Within PBEsol on HSE06 geometries, Si substituting for N in hexagonal gallium mononitride (charge 0, spin 1/2, about C1 symmetry, nucleus: Ga with 4 N at 1.92 to 1.95 Å, 5.0 Å from the atom with the most spin) is found to have a quadrupole coupling eQVzz/h of ⁶⁹Ga of -7.10 MHz and a net spin on the atom (in its Voronoi cell) of 0.007 electrons.

Within HSE06, a C vacancy in 4H-carborundum (lowest-energy structure taken separately for each charge) (remark: not checked against measurements) is found to have a transition level above the valence band top at a hydrostatic volume change of -1.5% (+2/+1) of 1.675 eV, a transition level above the valence band top at a hydrostatic volume change of +1.5% (+2/+1) of 1.718 eV, a transition level above the valence band top at +2% biaxial strain in the (001) plane (+2/+1) of 1.628 eV, a transition level above the valence band top at -1% strain under uniaxial stress along [100] in the most favourable orientation (+2/+1) of 1.561 eV and a transition level above the valence band top at +1% strain under uniaxial stress along [100] in the most favourable orientation (+2/+1) of 1.644 eV.

Within RPBE, the bcc W(110) / 3 atomic planes of N-terminated rock-salt TiN(111) / bcc W(110) junction (listed from the bottom up, matched at 10:9:10 surface cells, strained by up to 1.3%, close-packed rows parallel) (remark: the same calculation in r2SCAN missed its lab check; an idealized interface) is found to have a work of adhesion (between the TiN and the upper W) of 3.23 J/m².

Within HSE06, a Ru interstitial defect in diamond cubic elemental silicon (charge -1, spin 1/2, about D2d symmetry, nucleus: Si with 4 Si at 2.35 to 2.36 Å, 4.48 Å from the atom with the most spin, mean of 4 alike) is found to have a net spin on the atom (in its Voronoi cell) of 0.003 electrons and a net p spin on the atom (in its PAW sphere) of 0.001 electrons.